Computed values

We ran HSE06 ΔSCF on r2SCAN+rVV10 geometries on a Cl atom (in Cl3H2MoN; bonded to Mo; one of 2 alike) of the adsorbed product of the step O-MoCl4* + NH3 → O-MoCl3(NH2)* + HCl (earlier: MoCl5 binds at O-H and loses Cl as HCl) on (101) surface of α-cristobalite SiO<sub>2</sub> with a single-silanol density of 4.9 nm⁻² (coverage 0.61 per nm²) (remark: its lab check passed, but had no case like this; the product may have lower forms) and found that its Cl 2p3/2 XPS peak position on a binding-energy scale zeroed at the adsorbate-free surface's vacuum level and calibrated with one measured line is 205.17 eV.
When a Cl atom (bonded to Ir of the surface; accepting an H bond from O) of reacted SiHCl3 (split into Cl2Si (on Ir and O), H (on O) and Cl (on Ir)) on O-covered Ir(111) (0.25 ML, fcc sites, 2×2) (coverage 0.98 per nm²) is calculated with RPBE ΔSCF on r2SCAN+rVV10 geometries (remark: its lab check passed, but had no case like this; other products may be lower), the binding energy of the Cl 2p3/2 photoemission line (zero at the Fermi level, calibrated using one measured line) is 197.42 eV.
When a Cl atom (bonded to Si, and to Si of the surface; Cl-Si 2.28 Å, Cl-surface Si 2.28 Å) of intact adsorbed SiCl4 on bare β-Si3N4(0001) (coverage 0.67 per nm²) is calculated with r2SCAN ΔSCF on r2SCAN+rVV10 geometries (remark: its lab check passed, but had no case like this; the surface is metastable, as it has a lower form; at best metastable, as a reacted form is lower), the Cl 2p3/2 XPS peak position on a binding-energy scale zeroed at the adsorbate-free surface's vacuum level and calibrated with one measured line is 206.14 eV.
When a Cl atom (bonded to 3 Mo of the surface; one of 2 alike) of reacted Cl2 (split into 2 × Cl (on Mo)) on Mo(110) surface with a 1/2 ML (2×1) oxygen overlayer in threefold sites (coverage 0.89 per nm²) is calculated with r2SCAN ΔSCF on r2SCAN+rVV10 geometries (remark: other products may be lower), the binding energy of the Cl 2p3/2 photoemission line (zero at the Fermi level, calibrated using one measured line) is 198.92 eV.